Task: estimate the PET-OMat-S (machine-learned potential) result for Y5ScSb6 (space group C2/m) (remark: without LO-TO splitting).
Answer: highest-frequency Γ mode without LO–TO splitting 187 cm⁻¹

Q: What does MACE-MPA-0 (machine-learned potential) give for Al4 Cd1 Ga2 La1 (space group P4/mmm) (remark: doubtful: it relaxed to a cell whose proportions differ from the given one's by over 8%; without LO-TO splitting)?
A: The highest-frequency Γ mode without LO–TO splitting is 269 cm⁻¹.

Task: estimate the PBEsol result for Nb1 Ni1 Ta1 (space group P4/nmm) (remark: without LO-TO splitting).
Answer: highest-frequency Γ mode without LO–TO splitting 249 cm⁻¹

Task: estimate the PET-MAD-S 1.6+D3(BJ) (machine-learned potential) result for C₉H₈INO₂S (space group P1̄) (external pressure of 6 GPa) (remark: without LO-TO splitting).
Answer: highest-frequency Γ mode without LO–TO splitting 3197 cm⁻¹

Q: What does SevenNet-0 (machine-learned potential) give for Nb1 Pd4 Pt2 Zr1 (space group P4/mmm) (remark: without LO-TO splitting)?
A: The highest-frequency Γ mode without LO–TO splitting is 172 cm⁻¹.

Q: What does MEAM (force field) give for Co1 Ni4 (space group I4/m) (remark: without LO-TO splitting)?
A: The highest-frequency Γ mode without LO–TO splitting is 307 cm⁻¹.

Task: estimate the HSE03 result for Ba1 Pd1 Sr3 (space group I4mm) (remark: without LO-TO splitting).
Answer: highest-frequency Γ mode without LO–TO splitting 124 cm⁻¹

Task: estimate the r2SCAN result for Al1 In1 O3 (space group R3c) ((0001) in-plane biaxial strain of -0.5%) (remark: without LO-TO splitting).
Answer: highest-frequency Γ mode without LO–TO splitting 705 cm⁻¹

Q: What does MACE-MPA-0 (machine-learned potential) give for HfTiW2Si2 (space group Amm2) (remark: without LO-TO splitting)?
A: The highest-frequency Γ mode without LO–TO splitting is 373 cm⁻¹.

Q: What does PET-OMAD-S (machine-learned potential) give for Al3 As3 Ga4 P4 (space group R3m) (remark: without LO-TO splitting)?
A: The highest-frequency Γ mode without LO–TO splitting is 438 cm⁻¹.

Q: What does PET-OMat-S (machine-learned potential) give for Ag1 Ru3 Y2 (space group R3̄m) (remark: without LO-TO splitting)?
A: The highest-frequency Γ mode without LO–TO splitting is 256 cm⁻¹.

Q: What does MEAM (force field) give for Cr3 Fe1 (space group P6₃/mmc) (remark: without LO-TO splitting)?
A: The highest-frequency Γ mode without LO–TO splitting is 209 cm⁻¹.